Calculated properties

moly disilicide [I4/mmm], migration of the Na interstitial by DFT (r2SCAN) => local magnetic moment on Na in the transition state 0.0 Bohr magnetons, saddle-point relaxation volume 30.0 Å^3, closest Na-Si contact in the saddle-point configuration 2.31 Å, closest Na-Mo contact in the saddle-point configuration 2.48 Å
pentatitanium trisilicide [P6₃/mcm], migration of the Na interstitial by DFT (r2SCAN) => local magnetic moment on Na in the transition state 0.0 Bohr magnetons, saddle-point relaxation volume 18.1 Å^3, closest Na-Ti contact in the saddle-point configuration 2.28 Å, closest Na-Si contact in the saddle-point configuration 2.88 Å